DFT results

Calculations on a Ca3MoO6(11-20) slab (R-3) (outermost layer O (out of CaO2), subsurface 2 Ca, from the bulk band edges) with HSE06 yield a VBM depth below vacuum of 5.81 eV. Calculations on a low-temperature clinopyroxene LiCrSi2O6(010) slab (outermost layer half a plane of Li2O4, subsurface CrSi2O2, O, O, O, O, CrSi2O2 and Li2O4, from the bulk band edges) with r2SCAN+U yield a VBM depth below vacuum of 7.79 eV. With HSE06, we obtain for the (001) surface of NbV3O10 (P-4m2) (ending in 2 O over 3 O, from the bulk band edges) a VBM depth below vacuum of 8.39 eV. Calculations on the (010) surface of K2NaTlO3 (P21/c) (ending in K over K and NaTlO, from the bulk band edges) with HSE06 yield a VBM depth below vacuum of 4.73 eV. With HSE06, we obtain for a SrAgAs(0001) slab (P6_3/mmc) (outermost layer half a plane of Sr, subsurface AgAs, from the bulk band edges) (remark: The ionisation energy lies outside the usual range, so it may be wrong) a VBM depth below vacuum of 1.27 eV. Calculations on a HoD3-type SmH3(10-10) slab (outermost layer H, subsurface SmH2, from the bulk band edges) with HSE06 (remark: 4f levels left out) yield a VBM depth below vacuum of 2.85 eV. Calculations on a MgB7(110) slab (Imma) (outermost layer half a plane of Mg, subsurface 2 B, from the bulk band edges) with HSE06 yield a VBM depth below vacuum of 5.54 eV. With HSE06, we obtain for a cristobalite-like GeSe2(112) slab (I-42d) (outermost layer 1.5 Se (out of 2 Se), subsurface Ge, from the bulk band edges) a VBM depth below vacuum of 6.46 eV. With HSE06, we obtain for a Rb2Be2Si2O7(010) slab (Pnn2) (outermost layer Si, subsurface Be2O6, from the bulk band edges) a VBM depth below vacuum of 7.39 eV. Calculations on a CuTiF6(001) slab (P-1) (outermost layer half a plane of Cu, subsurface 3 F, from the bulk band edges) with r2SCAN yield a VBM depth below vacuum of 8.34 eV. With HSE06, we obtain for a chalcopyrite BeSnAs2(101) slab (outermost layer As, subsurface Sn, from the bulk band edges) a VBM depth below vacuum of 4.80 eV. With r2SCAN, we obtain for a SrTaF7(10-1) slab (P2_1/m) (outermost layer F, subsurface 2 F, F, Ta, Sr and 2 F, from the bulk band edges) a VBM depth below vacuum of 9.88 eV. Calculations on a Sr3HfTi2O9(10-12) slab (P-3m1) (outermost layer half a plane of O, subsurface Sr3HfTi2O3, from the bulk band edges) with r2SCAN yield a VBM depth below vacuum of 6.39 eV. Calculations on an ordered CdTe0.875Se0.125(210) slab (F-43m) (outermost layer half a plane of Te, subsurface Cd, from the bulk band edges) with r2SCAN+rVV10 yield a VBM depth below vacuum of 5.98 eV. Calculations on a C8HN4O2Rb(101) slab (P2_1/c) (outermost layer OH (out of C3OH), subsurface CN (out of CN2), half a plane of Rb2C8O2N2, N (out of CN2), 3 C (out of C3OH) and N, from the bulk band edges) with r2SCAN+rVV10 yield a VBM depth below vacuum of 5.66 eV. With HSE06, we obtain for the (011) surface of BaAs2 (Pc) (ending in As over As, from the bulk band edges) a VBM depth below vacuum of 3.75 eV. With r2SCAN, we obtain for a CaLa2TiO6(111) slab (P2_1/c) (outermost layer O, subsurface O and 2 O, from the bulk band edges) a VBM depth below vacuum of 6.00 eV. Calculations on an ordered Cu2Hg0.6Zn0.4SnS4(20-1) slab (C2) (outermost layer CuS (out of CuS2), subsurface Sn, CuS2 and Hg, from the bulk band edges) with r2SCAN yield a VBM depth below vacuum of 5.37 eV. With r2SCAN+rVV10, we obtain for a BaBi2S4(100) slab (Cmcm) (outermost layer BaBi2S4, subsurface BaBi2S4, from the bulk band edges) a VBM depth below vacuum of 5.09 eV. With r2SCAN+rVV10, we obtain for an ordered AlSb0.25As0.75(110) slab (P-43m) (outermost layer Al2As2, subsurface Al2SbAs, from the bulk band edges) a VBM depth below vacuum of 5.33 eV. Calculations on the (10-1) surface of Sn4Se3S (Pm) (ending in Se over Sn, from the bulk band edges) with r2SCAN+rVV10 yield a VBM depth below vacuum of 5.72 eV. Calculations on a Rb2SnTe5(110) slab (I4/mcm) (outermost layer half a plane of Rb, subsurface Te, from the bulk band edges) with r2SCAN+rVV10 yield a VBM depth below vacuum of 3.01 eV. Calculations on a C7H14AgF3O3S4Si(10-1) slab (P2_1) (outermost layer F, subsurface 2 H (out of H4F), half a plane of H2C4O2, O, H2F (out of H4F), SF, S, C and 2 H, from the bulk band edges) with HSE06 yield a VBM depth below vacuum of 6.33 eV. Calculations on a Ba2SrMoO6(11-1) slab (C2/m) (outermost layer O, subsurface SrMoO2, from the bulk band edges) with r2SCAN yield a VBM depth below vacuum of 5.45 eV.